Calculated properties

r²SCAN run on CuGa2AsS2 (space group I-4m2, No. 119), hole trapped by its own lattice distortion (remark: no self-trapped carrier was found) finished: trapping energy = 0.00 eV